First-principles data

When As3 In1 La2 Pd4 in P-4m2 is calculated with DFT-r2SCAN, the plasma frequency is 3.26 eV, the v_F,rms is 4.67 ×10⁵ m/s, the bulk resistivity × electron mean free path is 23.2 ×10⁻¹⁶ Ω m², the lowest free-carrier plasma energy is 2.54 eV, the Drude plasma energy (maximum over directions) is 3.56 eV and the ρ × λ (best axis) is 19.7 ×10⁻¹⁶ Ω m².